Simulation summary

Within PBEsol (partly with r2SCAN force constants) + T-matrix and Boltzmann transport, the Sb_{C} defect in 4H-silicon carbide (4H polytype, hexagonal (h) C site, neutral, 1 unpaired electron, 1e20 defects/cm³) (remark: the same calculation in r2SCAN missed its lab check; leaves out scattering by the defect's spin or reorientation; from a small supercell, whose images affect the defect strongly; sensitive to a small gap between the defect's levels) is found to have an average phonon-defect relaxation rate 1/τ at 2 THz, force-constant change only of 0.17 ns⁻¹, an average phonon-defect relaxation rate 1/τ at 3 THz, force-constant change only of 2.1 ns⁻¹, an average phonon-defect relaxation rate 1/τ at 4 THz, force-constant change only of 24 ns⁻¹, an average phonon-defect relaxation rate 1/τ at 6 THz, force-constant change only of 81 ns⁻¹, an average phonon-defect relaxation rate 1/τ at 8 THz, force-constant change only of 130 ns⁻¹ and an average phonon-defect relaxation rate 1/τ at 12 THz, force-constant change only of 110 ns⁻¹.